First-principles data

With r2SCAN+rVV10, we obtain for a freestanding (011)-oriented Hf<sub>0.5</sub>Zr<sub>0.5</sub>O<sub>2</sub> thin film 8 cation layers thick, cut from the ferroelectric orthorhombic Pca2_1 phase (alternating hafnium and zirconium planes, polar along c, strained -1.5% in both in-plane directions, both faces bare) (remark: not checked against measurements) an in-plane stress along the cell's 5.17 Å edge (of the equally strained bulk crystal, positive if tensile) of -6.62 GPa, an in-plane stress perpendicular to the cell's 5.17 Å edge (of the equally strained bulk crystal, positive if tensile) of -5.50 GPa and an in-plane shear stress magnitude along the cell's 5.17 Å edge (of the equally strained bulk crystal) of 0.04 GPa.